1. Ga/F co-substituted polar orthorhombic Hf₀.₅Zr₀.₅O₂, Ga at 3.12% of the cation sublattice and F at 1.56% of the anion sublattice, stress-free, one quasi-random Zr16Hf15GaO63F cell: r2SCAN (remark: not checked against measurements) lattice parameter a 5.272 Å, unit-cell edge b 5.046 Å, lattice parameter c 5.076 Å
2. amorphous mixed oxide of indium, gallium and zinc in the atomic proportions 4:2:3, O atom (bonded to 3 In and 1 Zn; 2.64 Å from the defect) at interstitial H (charge -1; as H on metal; nearest metals In at 2.0 Å, In at 2.0 Å, In at 2.3 Å, Zn at 3.0 Å and Zn at 3.0 Å): r2SCAN (remark: not checked against measurements; a learned potential made the glass; usually not the lowest form at this charge; includes a lasting rearrangement of the glass; without the cell's charged background, about 0.2 eV higher per unit of positive charge; with the core hole its sign may differ) initial-state ΔBE(O 1s) vs. the O mean in the defect-free film 0.21 eV, O 1s binding energy shift in the initial-state approximation, relative to the same atom without the defect 0.18 eV
3. the gas-phase reaction WCl2(NMe2)4 → WCl2(NMe2)3 + NMe2: a collision-limit estimate on r2SCAN-D4//PBE0-D3(BJ) (remark: not checked against measurements) upper limit of log10 k∞ (k∞ in s⁻¹) at 200 °C -0.8, upper limit of log10 k∞ (k∞ in s⁻¹) at 300 °C 2.8, upper limit of log10 k∞ (k∞ in s⁻¹) at 400 °C 5.3
4. substrate-free ZrO₂ film 5 cation layers thick, cut parallel to the (111) plane of the cubic Fm-3m crystal, with 4 H2O taken up on each face per 45 Å² cell: r2SCAN+rVV10 (remark: not checked against measurements; the film left that phase as it relaxed, and what it became depends on the search) cation layer 1 effective coordination number (layers numbered from the surface, mean of top and bottom) 6.0, cation layer 2 effective coordination number (layers numbered from the surface, mean of top and bottom) 6.4, cation layer 3 effective coordination number (layers numbered from the surface, mean of top and bottom) 6.4
5. P solute at the fcc Rh Σ3 (111)[11̄0] STGB (coherent twin), substituting for Rh, 3.2 solute atoms per nm²: LAK + Landauer transport (remark: the same calculation in r2SCAN missed its lab check on pure metals' clean boundaries; may not be converged) Δγ_GB (specific resistance change from the clean GB) 0.222 fΩ m², specific resistance 0.290 fΩ m², average reflection probability R 39.3 %, G/A (Landauer) 1.357 ×10¹⁵ S/m²
6. loss of one Br atom from adsorbed AlBr₂ to the W(110) surface, leaving AlBr* and Br*: rev-vdW-DF2 (remark: this method puts whole depositions too far uphill; a bond is so stretched that an adsorbate may be little more than its pieces) reaction energy at infinite separation of the adsorbed species -0.37 eV
7. the gas-phase dissociation ReO3(OMe)⁻ → ReO3 + OCH3⁻: ωB97M-V//ωB97X-D3(BJ) (remark: not checked against measurements) E_diss at 0 K 4.16 eV
8. Si_2O≡Si dangling bond near the Si(001)/HfSiO₄ interface, 0.6 Å into the Si from interface 2, the lower (001) face of Si against HfSiO4: HSE06 (remark: one site in one model; a nearby site is lower; a lower state of another sort isn't counted; this method failed its lab check) effective U for charge state 0 0.77 eV
9. YPdGa2 in Cmcm, r2SCAN structure, axes a < c < b: LAK ballistic conductance per unit area across the (111) plane 0.495 ×10¹⁵ S/m²
10. H-covered Ru(0001) (θ = 1 ML, fcc sites), C atom (bonded to 3 H and N; one of 8 alike) of intact adsorbed Zr(NMe2)4, coverage 0.99 per nm²: RPBE ΔSCF on r2SCAN+rVV10 geometries (remark: not checked against measurements; partly dissociated, with a bond stretched by over 18%; a bond of the surface opens) C 1s XPS chemical shift vs. C bonded to 3 H and N in gas-phase Zr[N(CH3)2]4 (adsorbate-free surface work function added) -0.76 eV
11. bare Mo(110) substrate, ordered monolayer of the phosphonic acid C12H27O3P (R-PO(OH)2 → RPO3* + H2, R = dodecyl), 4.09 molecules per nm², 2 per cell: rev-vdW-DF2 (remark: this kind of calculation missed its lab check; such changes were mostly too negative) work function change upon coating -1.59 eV
12. near-interfacial V_O (F added) in Al₂O₃/Si(001), 0.2 Å into the amorphous Al2O3 from interface 1, the upper (001) face of Si against Al2O3: r2SCAN (remark: one site in one model; shallow levels aren't counted) thermodynamically stable charge state with the Fermi level at the Si valence band maximum 1 e, stable charge state at the Si CBM -1 e
13. antipolar orthorhombic (Pbca) HfO2 with Ce on 12.5% of the cation sites, with the dopants filling adjacent cation planes in turn, normal to the polar phase's c axis, stress-free, Hf28Ce4O64 cell: r2SCAN+rVV10 volume per cation site 33.89 Å^3
14. amorphous SiO2 with 4.1 OH per nm², MoO2Cl2 adsorbed on a full inhibitor layer of benzotriazole (bound by benzotriazole + OH* → C6H4N3* + H2O; 2.1 per nm²), 1.45 nm² cell: transition-state theory on optB88-vdW//r2SCAN+rVV10 (remark: not checked against measurements; one patch of a glass that a learned potential made; the slab has a lower form; with estimated vibrations) activation energy of non-dissociative desorption at 400 °C (Arrhenius) 1.15 eV, log10 of the rate constant for non-dissociative desorption in s⁻¹ at 250 °C 6.2, log10 of the rate constant for non-dissociative desorption in s⁻¹ at 400 °C 8.7, log10 of the rate constant for non-dissociative desorption in s⁻¹ at 550 °C 10.3
15. gas-phase reaction ZrF4(AsH3) → ZrF4 + AsH3: r2SCAN-D4//PBE0-D3(BJ) (remark: not checked against measurements) ΔH_diss(298 K) of the bond 26.5 kJ mol⁻¹
16. baddeleyite-type hafnium(IV) oxide, Ni_Hf defect, charge -1, spin 1/2, about C1 symmetry, nucleus: O with 1 Ni at 1.86 Å and 2 Hf at 2.05 to 2.06 Å, 1.86 Å from the atom with the most spin: r2SCAN on HSE06 geometries (remark: the ground state is unsure) quadrupolar coupling constant χ of oxygen-17 -6.00 MHz, spin-up minus spin-down electron count in the atom's Voronoi cell -0.029 electrons